{"formula": "Ru(0001) with adsorbed CH2C(O)CHC(CH2)O", "xc": "rev-vdW-DF2", "d(C_ads–Ru_surf), shortest [Å]": 2.16, "d(O_ads–Ru_surf), shortest [Å]": 2.05, "longest C–C bond in the adsorbed species [Å]": 1.47, "length of the longest C-O bond within the adsorbed species [Å]": 1.33}